Simulation summary

Ti3ON (R-3), (2-1-13) slab by r²SCAN → surface energy per unit area 2.02 J/m2
BeGeP2 (Pna2_1), (100) slab by r²SCAN → surface energy per unit area 1.00 J/m2
intermetallic Co6Ni9Ga (R-3m), (11-20) slab by r²SCAN → surface energy per unit area 2.34 J/m2
Sc2Hf3BP3 (P6_3/mcm), (0001) slab by GGA-PBEsol → surface energy per unit area 1.85 J/m2
Ge2Br (P-3m1), (0001) surface by r2SCAN+rVV10 → surface energy per unit area 0.12 J/m2
copper palladium oxide (CuPd3O4) (Cmmm), (201) slab by r2SCAN+rVV10 → surface energy per unit area 1.31 J/m2
Ti2TlC (P63/mmc), (10-10) surface by r²SCAN → surface energy per unit area 1.80 J/m2
ordered In0.5Ga0.5 (P4/mmm), (101) slab by r2SCAN+rVV10 → surface energy per unit area 0.55 J/m2
strontium copper phosphide (SrCuP3) (P2_12_12_1), (012) slab by r²SCAN → surface energy per unit area 0.62 J/m2
ReAlSi (P4/nmm), (001) surface by r²SCAN → surface energy per unit area 2.24 J/m2
titanium tin oxide (TiSnO3) (R3m), (11-23) slab by r²SCAN → surface energy per unit area 0.68 J/m2
intermetallic Fe3Co3Rh2 (P4/mmm), (001) slab by r²SCAN → surface energy per unit area 2.22 J/m2
In3SbO6 (R-3), (21-31) slab by r²SCAN (remark: may be polar) → surface energy per unit area 0.53 J/m2
L12 Ni3Cu, (100) slab by r²SCAN → surface energy per unit area 2.32 J/m2
intermetallic TiMo2 (P-3m1), (12-31) slab by r²SCAN → surface energy per unit area 2.81 J/m2
lithium copper tantalum selenide (Li2CuTaSe4) (P-42m), (110) slab by r²SCAN → surface energy per unit area 0.26 J/m2
NaSrTaWO6 (P4mm), (201) slab by r²SCAN → surface energy per unit area 1.20 J/m2
technetium germanide (Tc3Ge) (P6_3/mmc), (11-20) slab by r²SCAN → surface energy per unit area 1.80 J/m2
Y2Re3In (R-3m), (0001) surface by r²SCAN → surface energy per unit area 1.35 J/m2
Ti4CN2 (Cmmm), (010) slab by r²SCAN → surface energy per unit area 2.03 J/m2
pyrite-type iridium oxide, (211) slab by r²SCAN → surface energy per unit area 2.14 J/m2
ordered MgTe0.8S0.2 (I-4m2), (118) slab by r2SCAN+rVV10 → surface energy per unit area 0.55 J/m2
Nd4Zn12PbSnGe4 (Pmm2), (011) slab by r²SCAN → surface energy per unit area 0.89 J/m2
MgSeS (R3m), (11-20) surface by r2SCAN+rVV10 → surface energy per unit area 0.57 J/m2